Calculated properties

K3LaY2Te6 (C2/m) by r²SCAN+rVV10 -> ΔHf -1.69 eV atom⁻¹
Ca2FeIrO6 (P2_1/c) by r²SCAN+U -> ΔHf -2.16 eV atom⁻¹